Compound	Functional	Remark	Work of separation [J m-2]
Σ3 [1-10] (441)/(225) asymmetrical tilt grain boundary in bcc molybdenum	DFT (r2SCAN)	not checked against measurements	4.75